crystal; system; theory; remark; result
OH-terminated m-HfO2(001) (7.6 bridging OH nm⁻²); "F atom (in C4HF6; bonded to C, and to Hf of the surface) of reacted hexafluorobutadiene (turned into C4HF6 (with H from the slab, on Hf and O)), coverage 0.95 per nm²"; PBEsol ΔSCF on r²SCAN+rVV10 geometries; "its lab check passed, but had no case like this; other products may be lower"; F 1s core-level binding energy (CLBE, from the surface's pre-adsorption vacuum level, aligned to one measured peak) 691.96 eV
Si40O40N18C10H14 model of amorphous SiOCN with 11 at.% hydrogen; reaction Si-O + H2S → Si-SH + H-O of one molecule with one Si-O bond, at one 1.63 Å bond picked for a low transition state, with the attacked Si bonded to 4 O, and the leaving O to 2 Si at an angle of 144° to the bond; r²SCAN+rVV10; "this method missed its lab check on reaction energies; the glass is a bond-switching model"; energy change on reaction, starting from the free gas and the gas-free glass (negative when favoured) 0.05 eV
stibnite (Sb2S3); W on the Sb site, on the 4c site with 5 S neighbours at a mean 2.70 Å; HSE; -; "shortest W–S bond length, q = +3 2.24 Å; off-center distance of the W dopant, charge state +3 0.31 Å; shortest W–S bond length, q = +2 2.34 Å; off-center distance of the W dopant, charge state +2 0.31 Å; shortest W–S bond length, q = +1 2.38 Å; off-center distance of the W dopant, charge state +1 0.25 Å"
low-cristobalite SiO2(101) (single-silanol coverage: 4.9 nm⁻²); band of the antisymmetric deformation of CH3 bonded to Si (6 modes per cell) at the reacting site before the step O-SiMe3* + SiH2Cl2 → O-SiH2Cl* + SiMe3Cl (earlier: SiMe3(NMe2) binds at O-H and loses NMe2 as HNMe2), 1.6 nm² cell; rev-vdW-DF2; not checked against measurements; surface-normal component of the infrared intensity per cell 8.1 km/mol
baddeleyite (ZrO2); Mg–Nb complex (Mg_Zr–Nb_Zr), charge -2, spin 1/2, about C1 symmetry, nucleus: O with 3 Zr at 2.15 to 2.26 Å and 1 Nb at 2.21 Å, 2.21 Å from the atom with the most spin; r²SCAN on HSE06 geometries; -; "eQV_zz/h at the ¹⁷O nucleus -0.81 MHz; local spin population from Voronoi analysis 0.026 electrons"
GaN(10-10) with one OH on each top Ga and one H on each top N, after adsorption of 4.1 HF per nm²; removal of one surface atom as NH3(g), 0.99 nm² cell; RPBE//r²SCAN+rVV10; "not checked against measurements; a rebuilt layer, which a real surface needn't reach; an upper bound"; minimum removal energy over the sites sampled, any ligands coming from the surface 0.33 eV
reaction Rh(acac)(cod)* → Rh(cod)* + acac* on Rh(100); acac: acetylacetonate, cod: 1,5-cyclooctadiene; optB88-vdW//rev-vdW-DF2; this method puts whole depositions too far uphill; energy of reaction with all species adsorbed separately -0.32 eV
Ga2O3 with an amorphous structure; "O atom (bonded to 3 Ga; 2.58 Å from the defect) at interstitial H (charge -1; as H on metal; nearest metals Ga at 1.6 Å, Ga at 1.8 Å, Ga at 2.8 Å, Ga at 2.9 Å and Ga at 3.0 Å)"; r²SCAN; "such values missed their lab check; a learned potential made the glass; usually not the lowest form at this charge"; "nuclear quadrupole coupling constant C_Q of ¹⁷O 6.36 MHz; η (EFG) 0.07"
a free film of body-centred tetragonal (P42/mnm) ZnO; bare, from bulk and surface energies alone; r²SCAN on r²SCAN+rVV10 geometries; "the same calculation in r2SCAN+rVV10 missed its lab check; rough under about 2 nm"; thickness below which it is more stable than the wurtzite (P63mc) phase (at that phase's density) 1.6 nm
amorphous gallium-zinc oxide (2:1 Ga:Zn); Ga atom (bonded to 4 O at 1.81 to 1.86 Å), defect-free, quenched sample 6; LAK on r²SCAN geometries; "such values missed their lab check; a learned potential made the glass"; nuclear quadrupole coupling constant C_Q of ⁷¹Ga 18.5 MHz
Ru(0001)-(2×2) with 0.25 ML of O in hcp sites; intact adsorbed CH3F, coverage 0.99 per nm²; r²SCAN on r²SCAN+rVV10 geometries; -; work function Φ of the adsorbate/substrate system 4.49 eV
Zn-Ti co-doped h-BN-like Al0.67Sc0.33N (8.33% Zn, 8.33% Ti of cation sites), constrained to be planar; stress-free, one quasi-random Al24Sc16Ti4Zn4N48 cell; LDA; not checked against measurements; "cell length a 3.428 Å; c-axis lattice parameter 4.275 Å"
corundum (Al2O3); La–H complex (La_Al–H_i), charge 0, spin 1/2, about C1 symmetry, nucleus: O with 4 Al at 1.85 to 1.98 Å and 1 H at 2.08 Å, 2.08 Å from the atom with the most spin; r²SCAN on HSE06 geometries; "this charge is never the stable one; in a test radical the isotropic part was over 25% off the all-electron value"; "¹⁷O Fermi contact term -37.3 MHz; anisotropic ¹⁷O hyperfine coupling constant b (A∥ = a + 2b) -8.63 MHz"
P42/nmc-phase HfO2 whose cation sites are 6.25% Y and whose anion sites are 3.12% H; stress-free, one quasi-random Hf30Y2O62H2 cell; HSE06 on r²SCAN+rVV10 geometries; not checked against measurements; "highest occupied state relative to that of the ferroelectric Pca2_1 phase (anion alignment) 0.23 eV; ΔE_CBM vs polar Pca21 phase (anion alignment) 0.19 eV"
GeO2/Ge(001) interface; "Ge dangling bond (backed by two Ge and one O) (charge -1; 0.3 Å into the Ge from the interface; nearest its centre are Ge at 0.0 Å, O at 1.8 Å and Ge at 2.6 Å) in a stack"; PBEsol on HSE06 geometries; "atoms' shifts narrowly missed their lab check; one small model of the interface"; "defect-induced initial-state Ge 2p binding-energy shift averaged over 2 atoms 4.2 Å from the defect center (lower-valued of 2 site types at that distance) -0.28 eV; initial-state ΔBE(Ge 2p) due to the defect (single atom, higher ΔBE of 2 site types 4.2 Å from defect center) -0.16 eV; initial-state Ge 2p BE with the defect minus that without it, for one atom 4.3 Å from the defect center -0.29 eV"
SiI3OC(CH3)(CHC(CH3)(O)) adsorbed on Ni/Si-terminated NiSi(010) (axes b < a < c); -; rev-vdW-DF2; a lower, chelated state may have been missed; "closest C(ads)–Ni(surf) contact 2.08 Å; closest C(ads)–Si(surf) contact 1.95 Å; closest O(ads)–Si(surf) contact 1.67 Å; closest I(ads)–Ni(surf) contact 2.69 Å; longest C-C bond length in the adsorbate 1.55 Å; length of the longest C-O bond within the adsorbed species 1.50 Å"